HSE06 hybrid DFT run on Ga vacancy near the interface between HfO2 and GaAs(110), 7.1 Å deep in GaAs at the lower interface 2, GaAs(110)/HfO2, 4 As neighbours (remark: one site in one model; this method missed its lab check) finished: isotropic hyperfine coupling constant A_iso of the 75As nucleus with the most spin density, charge state -2 = 357.8 MHz
HSE06 hybrid DFT run on missing In atom near the interface of Al2O3 on In0.5Ga0.5As(001) terminated by cations, 6.4 Å into the In0.5Ga0.5As from interface 2, the lower cation-terminated (001) face of In0.5Ga0.5As against Al2O3, at a site bonded to 4 As (remark: one site in one model; this method missed its lab check) finished: isotropic hyperfine coupling constant A_iso of the 75As nucleus with the most spin density, charge state -2 = 452.8 MHz